Simulation summary

Task: estimate the r²SCAN + harmonic transition-state theory result for Ar migration by the interstitial mechanism in Al3Sc (Pm-3m) (at rest Ar takes a site of Al and pushes that atom out, under 1 bar of Ar, as if the solution stayed dilute and no compound formed) (remark: not checked against measurements; the small cell strains the interstitial, raising its energy).
Answer: log10 P (permeability in atoms/m/s, T = 100 °C) -118.4, log10 P (permeability in atoms/m/s, T = 400 °C) -58.6 and log10 P (permeability in atoms/m/s, T = 800 °C) -30.8

Q: What does r²SCAN + harmonic transition-state theory give for O migration by the interstitial mechanism in Ru (P63/mmc) (in the fastest direction, along [001], under 1 bar each of H2O and H2, as if the solution stayed dilute and no compound formed) (remark: this method missed its lab check on diffusivities; reaching this path from the most stable site may cost more)?
A: The log10 P (permeability in atoms/m/s, T = 100 °C) is -42.3, the log10 P (permeability in atoms/m/s, T = 400 °C) is -14.4 and the log10 P (permeability in atoms/m/s, T = 800 °C) is -1.4.

Q: What does r²SCAN+rVV10 + harmonic transition-state theory on rescaled r²SCAN geometries and vibrations give for interstitial hydrogen diffusion in Pd2Si (P-62m) (over-barrier hopping only, fastest axis, (001) in-plane, in H2 at 1 bar, treated as a dilute solid solution with no compound precipitating) (remark: not checked against measurements)?
A: The log10 P (permeability in atoms/m/s, T = 100 °C) is 7.7, the log10 P (permeability in atoms/m/s, T = 400 °C) is 12.7 and the log10 P (permeability in atoms/m/s, T = 800 °C) is 15.1.

Q: What does r²SCAN + harmonic transition-state theory give for interstitial carbon diffusion in Ti2N (P42/mnm) (parallel to [001], the direction of highest diffusivity, in 1 bar CH4 + 1 bar H2, treated as a dilute solid solution with no compound phases, at equilibrium C replaces one N and pushes it off its site) (remark: not checked against measurements; the lowest interstitial has a host atom off its site, which may take a high barrier to reach; in the undisturbed crystal it would dissolve less, bind to vacancies much more strongly and perhaps move faster; reaching this path from the most stable site may cost more; beyond the dilute limit, so only a formal value)?
A: The log10 P (permeability in atoms/m/s, T = 100 °C) is 11.2, the log10 P (permeability in atoms/m/s, T = 400 °C) is 18.4 and the log10 P (permeability in atoms/m/s, T = 800 °C) is 22.0.